Simulation summary

According to r²SCAN, a Zn atom (bonded to 4 O; 3.69 Å from the defect) at an O vacancy with one H 2.2 Å away (charge -1; as H on metal; the missing O was bonded to 2 In and 1 Zn; the metals nearest to the vacant site are In at 1.6 Å, In at 1.8 Å, Zn at 2.3 Å, In at 3.2 Å and In at 3.3 Å) in amorphous indium zinc oxide with an atomic In:Zn ratio of 1:1 (remark: not checked against measurements; a learned potential made the glass; the structure isn't a minimum in HSE06; it may ionize in a larger cell; metals trap two of the electrons, and in HSE06 such forms are almost never as stable as charge +1; without the cell's charged background, about 0.2 eV higher per unit of positive charge; with the core hole its sign may differ) has an initial-state Zn 1s core-level binding energy shift relative to the Zn average in the defect-free film of 0.07 eV and a change in the atom's initial-state Zn 1s binding energy on introducing the defect of 0.11 eV.
At the r²SCAN level, a Zn atom (with a share of the trapped electrons; neighbours O at 1.95, 2.01 and 2.09 Å; nearest metal Ga at 2.54 Å; 1.67 Å from the defect) at an O vacancy with one H 2.1 Å away (charge -1; as H on metal; the missing O was bonded to 1 Ga and 2 Zn; the metals nearest to the vacant site are Ga at 1.4 Å, Zn at 1.7 Å, Zn at 1.7 Å, Zn at 2.9 Å and Ga at 3.2 Å) in amorphous gallium zinc oxide with an atomic Ga:Zn ratio of 1:5 (remark: not checked against measurements; a learned potential made the glass; metals trap two of the electrons, and in HSE06 such forms are almost never as stable as charge +1; without the cell's charged background, about 0.2 eV higher per unit of positive charge; with the core hole its sign may differ) shows an initial-state Zn 1s core-level binding energy shift relative to the Zn average in the defect-free film of 0.52 eV and a change in the atom's initial-state Zn 1s binding energy on introducing the defect of 0.84 eV.
According to r²SCAN, a Zn atom (bonded to 4 O; 3.10 Å from the defect) at interstitial H (charge -1; as H on metal; nearest metals Zn at 1.5 Å, Zn at 1.8 Å, Zn at 2.1 Å, Zn at 2.7 Å and Zn at 3.1 Å) in amorphous In-Zn oxide (In:Zn = 1:3) (remark: not checked against measurements; a learned potential made the glass; usually not the lowest form at this charge; without the cell's charged background, about 0.2 eV higher per unit of positive charge; with the core hole its sign may differ) has an initial-state Zn 1s core-level binding energy shift relative to the Zn average in the defect-free film of -0.27 eV and a change in the atom's initial-state Zn 1s binding energy on introducing the defect of 0.10 eV.
At the r²SCAN level, a Zn atom (bonded to 4 O; 3.11 Å from the defect) at interstitial H (charge +1; as a hydroxyl; nearest metals Zn at 2.3 Å, Ga at 2.4 Å, Zn at 2.5 Å, Ga at 2.6 Å and Zn at 3.1 Å) in In-Ga-Zn oxide (amorphous, 1:1:4 metal atomic ratio) (remark: not checked against measurements; a learned potential made the glass; includes a lasting rearrangement of the glass; without the cell's charged background, about 0.2 eV higher per unit of positive charge; with the core hole its sign may differ) shows an initial-state Zn 1s core-level binding energy shift relative to the Zn average in the defect-free film of 0.16 eV and a change in the atom's initial-state Zn 1s binding energy on introducing the defect of 0.03 eV.
According to r²SCAN, a Zn atom (bonded to 4 O; 3.36 Å from the defect) at interstitial H (charge -1; as H on metal; nearest metals Zn at 1.6 Å, Ga at 1.9 Å, Ga at 2.9 Å, Ga at 2.9 Å and Ga at 3.0 Å) in amorphous Ga-Zn oxide (Ga:Zn = 2:1) (remark: not checked against measurements; a learned potential made the glass; usually not the lowest form at this charge; without the cell's charged background, about 0.2 eV higher per unit of positive charge; with the core hole its sign may differ) has an initial-state Zn 1s core-level binding energy shift relative to the Zn average in the defect-free film of -0.14 eV and a change in the atom's initial-state Zn 1s binding energy on introducing the defect of -0.14 eV.
According to r²SCAN, a Zn atom (bonded to 4 O; 3.85 Å from the defect) at an O vacancy holding two H (charge 0; as two H on metals; the missing O was bonded to 2 In and 2 Zn; nearest metals Zn at 1.9 Å, In at 2.4 Å, Zn at 2.6 Å, In at 2.8 Å and Zn at 3.0 Å) in amorphous indium zinc oxide with an atomic In:Zn ratio of 1:2 (remark: not checked against measurements; a learned potential made the glass; with the core hole its sign may differ) has an initial-state Zn 1s core-level binding energy shift relative to the Zn average in the defect-free film of -0.12 eV and a change in the atom's initial-state Zn 1s binding energy on introducing the defect of -0.06 eV.
At the r²SCAN level, a Zn atom (bonded to 4 O; 3.76 Å from the defect) at interstitial H (charge -1; as H on metal; nearest metals Zn at 1.9 Å, In at 2.0 Å, Zn at 2.1 Å, Zn at 2.8 Å and In at 3.3 Å) in amorphous In-Zn oxide (In:Zn = 2:1) (remark: not checked against measurements; a learned potential made the glass; usually not the lowest form at this charge; without the cell's charged background, about 0.2 eV higher per unit of positive charge; with the core hole its sign may differ) shows an initial-state Zn 1s core-level binding energy shift relative to the Zn average in the defect-free film of 0.17 eV and a change in the atom's initial-state Zn 1s binding energy on introducing the defect of 0.02 eV.
According to r²SCAN, a Zn atom (bonded to 4 O; 3.36 Å from the defect) at an O vacancy (charge +2; the missing O was bonded to 2 In and 2 Zn; nearest metals Zn at 2.0 Å, In at 2.4 Å, Zn at 2.6 Å, In at 2.9 Å and Zn at 3.3 Å) in amorphous In-Zn oxide (In:Zn = 1:5) (remark: not checked against measurements; a learned potential made the glass; without the cell's charged background, about 0.2 eV higher per unit of positive charge; with the core hole its sign may differ) has an initial-state Zn 1s core-level binding energy shift relative to the Zn average in the defect-free film of 0.07 eV and a change in the atom's initial-state Zn 1s binding energy on introducing the defect of 0.10 eV.
According to r²SCAN, a Zn atom (neighbours O at 2.00, 2.01, 2.05, 2.16 and 2.17 Å; nearest metal Zn at 2.85 Å) in In-Ga-Zn oxide (amorphous, 5:1:6 metal atomic ratio) (defect-free, quenched sample 5) (remark: not checked against measurements; a learned potential made the glass) has an initial-state Zn 1s core-level binding energy shift relative to the Zn average in the defect-free film of -0.27 eV.
At the r²SCAN level, a Zn atom (bonded to 4 O; to 5 O without the defect; 2.59 Å from the defect) at an O vacancy with one H 2.4 Å away (charge -1; as H on metal; the missing O was bonded to 2 In, 1 Ga and 1 Zn; the metals nearest to the vacant site are In at 1.5 Å, In at 1.8 Å, Zn at 2.6 Å, Ga at 2.9 Å and Zn at 3.7 Å) in In-Ga-Zn oxide (amorphous, 5:1:3 metal atomic ratio) (remark: not checked against measurements; a learned potential made the glass; it may ionize in a larger cell; metals trap two of the electrons, and in HSE06 such forms are almost never as stable as charge +1; without the cell's charged background, about 0.2 eV higher per unit of positive charge; with the core hole its sign may differ) shows an initial-state Zn 1s core-level binding energy shift relative to the Zn average in the defect-free film of -0.09 eV and a change in the atom's initial-state Zn 1s binding energy on introducing the defect of 0.18 eV.
At the r²SCAN level, a Zn atom (bonded to 4 O; to 5 O without the defect; 3.06 Å from the defect) at an O vacancy (charge 0; the missing O was bonded to 2 In and 2 Zn; nearest metals In at 1.3 Å, Zn at 2.1 Å, In at 2.4 Å, Zn at 3.1 Å and Zn at 3.1 Å) in In-Ga-Zn oxide (amorphous, 2:1:3 metal atomic ratio) (remark: not checked against measurements; a learned potential made the glass; with the core hole its sign may differ) shows an initial-state Zn 1s core-level binding energy shift relative to the Zn average in the defect-free film of 0.57 eV and a change in the atom's initial-state Zn 1s binding energy on introducing the defect of 0.55 eV.
According to r²SCAN, a Zn atom (bonded to 4 O; 3.60 Å from the defect) at an O vacancy with one H 3.9 Å away (charge -1; as H on metal; the missing O was bonded to 1 Ga and 3 Zn; the metals nearest to the vacant site are Zn at 1.5 Å, Zn at 1.6 Å, Zn at 1.8 Å, Zn at 2.0 Å and Zn at 3.3 Å) in amorphous gallium zinc oxide with an atomic Ga:Zn ratio of 1:2 (remark: not checked against measurements; a learned potential made the glass; metals trap two of the electrons, and in HSE06 such forms are almost never as stable as charge +1; without the cell's charged background, about 0.2 eV higher per unit of positive charge; with the core hole its sign may differ) has an initial-state Zn 1s core-level binding energy shift relative to the Zn average in the defect-free film of 0.24 eV and a change in the atom's initial-state Zn 1s binding energy on introducing the defect of 0.10 eV.
According to r²SCAN, a Zn atom (bonded to 4 O; 2.36 Å from the defect) at interstitial H (charge +1; as a hydroxyl; nearest metals Ga at 2.3 Å, Zn at 2.4 Å, Zn at 2.4 Å, Ga at 2.7 Å and Zn at 2.7 Å) in amorphous In-Ga-Zn oxide (In:Ga:Zn = 1:3:2) (remark: not checked against measurements; a learned potential made the glass; without the cell's charged background, about 0.2 eV higher per unit of positive charge; with the core hole its sign may differ) has an initial-state Zn 1s core-level binding energy shift relative to the Zn average in the defect-free film of 0.09 eV and a change in the atom's initial-state Zn 1s binding energy on introducing the defect of 0.21 eV.
At the r²SCAN level, a Zn atom (bonded to 4 O and 1 H; to 5 O without the defect; 1.73 Å from the defect) at interstitial H (charge -1; as H on metal; nearest metals Zn at 1.7 Å, Zn at 1.7 Å, Ga at 2.6 Å, Ga at 3.0 Å and Zn at 3.4 Å) in amorphous Ga-Zn oxide (Ga:Zn = 1:1) (remark: not checked against measurements; a learned potential made the glass; the structure isn't a minimum in HSE06; usually not the lowest form at this charge; without the cell's charged background, about 0.2 eV higher per unit of positive charge; with the core hole its sign may differ) shows an initial-state Zn 1s core-level binding energy shift relative to the Zn average in the defect-free film of 0.70 eV and a change in the atom's initial-state Zn 1s binding energy on introducing the defect of 0.55 eV.
At the r²SCAN level, a Zn atom (bonded to 4 O; 3.03 Å from the defect) at an O vacancy holding one H (charge +1; as H on metal; the missing O was bonded to 2 In and 1 Ga; nearest metals Ga at 1.9 Å, In at 1.9 Å, In at 2.5 Å, Ga at 2.9 Å and Zn at 3.0 Å) in In-Ga-Zn oxide (amorphous, 2:3:1 metal atomic ratio) (remark: not checked against measurements; a learned potential made the glass; without the cell's charged background, about 0.2 eV higher per unit of positive charge; with the core hole its sign may differ) shows an initial-state Zn 1s core-level binding energy shift relative to the Zn average in the defect-free film of 0.60 eV and a change in the atom's initial-state Zn 1s binding energy on introducing the defect of 0.47 eV.
According to r²SCAN, a Zn atom (bonded to 4 O; 2.27 Å from the defect) at interstitial H (charge -1; as a hydroxyl; nearest metals Zn at 2.3 Å, Zn at 2.4 Å, Ga at 2.6 Å, Zn at 2.6 Å and In at 3.0 Å) in In-Ga-Zn oxide (amorphous, 1:3:6 metal atomic ratio) (remark: not checked against measurements; a learned potential made the glass; metals trap two of the electrons, and in HSE06 such forms are almost never as stable as charge +1; includes a lasting rearrangement of the glass; without the cell's charged background, about 0.2 eV higher per unit of positive charge; with the core hole its sign may differ) has an initial-state Zn 1s core-level binding energy shift relative to the Zn average in the defect-free film of -0.27 eV and a change in the atom's initial-state Zn 1s binding energy on introducing the defect of -0.15 eV.